First-principles data

Q: What does transition-state theory on r²SCAN+rVV10 give for Hf(NO3)4 adsorbed on a full inhibitor layer of (dimethylamino)trimethylsilane (bound by SiMe3(NMe2) + H* → SiC3H9* + C2H7N; 2.5 per nm²), less one molecule per cell, on a-HfO₂ (6.7 OH/nm²) (1.19 nm² cell, gas at 10 Pa) (remark: not checked against measurements; one patch of a glass that a learned potential made; with estimated vibrations)?
A: The log10 of the equilibrium fractional coverage by the intact molecule at 250 °C, ignoring reactions is 0.0.